DFT results

1. Ag5Mn4Ga5CrTe15 (Cm), temperature: 300: r2SCAN r2SCAN four-phonon scattering fraction for heat-carrying modes at 300 K 19 %, cutoff MFP giving half of the total lattice thermal conductivity at 300 K by the BTE with the r2SCAN meta-GGA 64.4 nm